Within r2SCAN+rVV10, HfZr2S3Se3 in Cm (-0.8% biaxial strain in the (001) plane) is found to have a calculated lowest direct bandgap of 1.088 eV. C$_{12}$H$_{14}$Cl$_{2}$N$_{2}$O$_{8}$ in P$\bar{1}$, triclinic (at 4.5 GPa) was studied in HSE06+D3, where its calculated lowest direct bandgap equals 4.748 eV. Li$_{2}$HfF$_{6}$ in P$\bar{3}$1m, trigonal (at 9 GPa) was studied in HISS+SOC, where its calculated lowest direct bandgap equals 11.30 eV. Within HSE06 hybrid DFT, In4AlP3Sb2 in Imm2 (at 2 GPa) is found to have a calculated lowest direct bandgap of 0.910 eV. H$_{6}$InGaN$_{2}$F$_{6}$ in Cm, monoclinic (-2% biaxial strain in the (001) plane) was studied in mBJ, where its calculated lowest direct bandgap equals 7.880 eV. Rb3BiAs6Se12 in P-3 (on the lattice of K3BiAs6Se12) was studied in HSE06 hybrid DFT, where its calculated lowest direct bandgap equals 2.337 eV and its reciprocal of the direction-averaged inverse hole effective mass equals 1.772 mₑ. Within evGW@r2SCAN, CsHgAlCl$_{6}$ in P312, trigonal is found to have a calculated lowest direct bandgap of 6.179 eV. Within HSE06 hybrid DFT, pyrite-type GeN$_{2}$ is found to have a calculated lowest direct bandgap of 4.397 eV. Within HSE06 hybrid DFT, Ti2Pd2GaSb in Ama2 (at 10 GPa) is found to have a calculated lowest direct bandgap of 0.962 eV. Ag$_{3}$Cd$_{2}$SbO$_{6}$ in C2/m, monoclinic was studied in HSE06 hybrid DFT, where its calculated lowest direct bandgap equals 1.568 eV. Within HSE06 hybrid DFT, Cs$_{2}$InSb in P2$_{1}$/m, monoclinic (-0.5% uniaxial strain along [010]) is found to have a calculated lowest direct bandgap of 0.805 eV, a reciprocal of the direction-averaged inverse hole effective mass of 1.248 mₑ, an energy relative to the unstrained structure of 0.107 meV per atom and a uniaxial tensile stress (negative in compression) of -0.140 GPa. Ag3ClI2 in Imm2 was studied in GW (G0W0 from PBEsol), where its calculated lowest direct bandgap equals 2.276 eV. Within DFT (PBEsol), NaPbCoH6 in F-43m is found to have a calculated lowest direct bandgap of 1.109 eV. SrInAlF$_{6}$ in P312, trigonal was studied in MS2, where its calculated lowest direct bandgap equals 4.218 eV. Within HSE06 hybrid DFT, Zr27O49 in P3m1 (-0.8% biaxial strain in the (11-20) plane) is found to have a calculated lowest direct bandgap of 0.770 eV. RbKSnCl$_{6}$ in I$\bar{4}$, tetragonal was studied in HSE06 hybrid DFT, where its calculated lowest direct bandgap equals 4.227 eV, its shear modulus (VRH average) equals 2.70 GPa, its modulus of elasticity (Hill average) equals 7.38 GPa, its elastic constant C$_{11}$ equals 16.46 GPa, its elastic constant C$_{12}$ equals 4.87 GPa and its elastic constant C$_{13}$ equals 6.85 GPa. Within HSE06 hybrid DFT, KSc$_{2}$NbO$_{6}$ in R3, rhombohedral is found to have a calculated lowest direct bandgap of 5.089 eV and a median photon energy of the optical transitions of 9.424 eV. BiTiBaNaO6 in F-43m was studied in DD-RSH-CAM, where its calculated lowest direct bandgap equals 3.194 eV. S in P$\bar{1}$, triclinic (at 1 GPa) was studied in HSE06+D3(BJ), where its calculated lowest direct bandgap equals 3.093 eV and its median photon energy of the optical transitions equals 6.556 eV. Within r2SCAN+D3(BJ)-ATM, C$_{6}$H$_{6}$N$_{4}$O$_{2}$ in P$\bar{1}$, triclinic (at 4 GPa) is found to have a calculated lowest direct bandgap of 2.627 eV. LuF$_{3}$ in Pmmn, orthorhombic (on the lattice of LaF3) was studied in PBE0-1/3, where its calculated lowest direct bandgap equals 9.641 eV. Pb$_{2}$Hg$_{6}$Se$_{4}$Te$_{3}$S in Fmm2, orthorhombic (on the lattice of Pb2Cd6Se4Te3S) was studied in HSE06 hybrid DFT, where its calculated lowest direct bandgap equals 0.850 eV. Cs$_{2}$PbF$_{2}$Br$_{4}$ in I4/mmm, tetragonal (on the lattice of Cs2PbF2Cl4) was studied in SCAN, where its calculated lowest direct bandgap equals 1.113 eV. Cu$_{3}$TaS$_{3}$Te in R3m, rhombohedral (-1% uniaxial strain along [1-100]) was studied in HSE06 hybrid DFT, where its calculated lowest direct bandgap equals 3.122 eV, its reciprocal of the direction-averaged inverse hole effective mass equals 0.601 mₑ, its energy relative to the unstrained structure equals 0.491 meV per atom and its uniaxial tensile stress (negative in compression) equals -0.512 GPa. Within HSE06 hybrid DFT, Ag$_{3}$SO$_{4}$F in P$\bar{4}$3m, cubic (-3.6% biaxial strain in the (001) plane, other dimensions held) is found to have a calculated lowest direct bandgap of 3.782 eV, a reciprocal of the direction-averaged inverse hole effective mass of 1.210 mₑ, an energy relative to the unstrained structure of 18.12 meV per atom and a mean biaxial stress (tension positive) of -5.676 GPa. Within r2SCANh, InSbP$_{2}$O$_{8}$ in C2/m, monoclinic is found to have a calculated lowest direct bandgap of 3.769 eV and a median photon energy of the optical transitions of 11.14 eV. Within evGW0@r2SCAN, InGaB2As4 in P1 (+1.5% biaxial strain in the (001) plane) is found to have a calculated lowest direct bandgap of 0.448 eV. Experimentally, unstrained ZnS (sphalerite, F-43m) has a band gap of 3.6 eV. ZnS in P6$_{3}$mc, hexagonal (+1.5% uniaxial strain along [1-100]) was studied in HSE06 hybrid DFT, where its calculated lowest direct bandgap equals 3.339 eV. Y4Ag4Se3STe4 in Pm (+5.4% shear strain between [001] and [010]) was studied in MN12-SX, where its calculated lowest direct bandgap equals 2.271 eV. Within DD-r2SCANH, Sr$_{2}$Sc$_{2}$O$_{5}$ in P4/mmm, tetragonal (-1.5% biaxial strain in the (100) plane) is found to have a calculated lowest direct bandgap of 4.572 eV. Rb$_{2}$KNb$_{3}$O$_{9}$ in P3m1, trigonal (at 6 GPa) was studied in revPBE0, where its calculated lowest direct bandgap equals 4.717 eV and its median photon energy of the optical transitions equals 9.622 eV. Within B3LYP, Ag$_{2}$SiO$_{3}$ in P2$_{1}$2$_{1}$2$_{1}$, orthorhombic (+0.75% biaxial strain in the (001) plane) is found to have a calculated lowest direct bandgap of 2.451 eV.